Simulation summary

1. bare Ir(111), surface Ir atom (bonded to 9 Ir, and to Se of the adsorbate; 0.1 Å above the adsorbate-free surface's top heavy atom) beside intact adsorbed H2Se, coverage 0.98 per nm²: r²SCAN ΔSCF on r²SCAN+rVV10 geometries (remark: its lab check passed, but had no case like this; at best metastable, as a reacted form is lower) core-level Ir 4f7/2 binding energy (from the Fermi level, calibrated to one measured line) 60.65 eV, core-level Ir 4f7/2 binding-energy shift (relative to the substrate's own line) -0.16 eV, initial-state part of the Ir 4f7/2 shift (relative to the substrate's own line) -0.31 eV, final-state (screening) part of the Ir 4f7/2 shift (relative to the substrate's own line) 0.15 eV